{"formula": "α-cristobalite SiO2(101) with 2.4 OSiMe3 and 2.4 OH per nm²", "case": "C atom (in C4H8O; bonded to 2 H and 2 C; one of 2 alike) of reacted butanal (turned into C5H11O (with CH3 from the slab, on Si)), coverage 0.61 per nm²", "xc": "HSE06 ΔSCF on r²SCAN+rVV10 geometries", "remark": "not checked against measurements; one of several forms of this termination; other products may be lower", "core-level C 1s binding-energy shift (relative to C bonded to 2 H and 2 C in gaseous butanal, 1.52 and 1.52 Å from its heavy neighbours) [eV]": -1.21}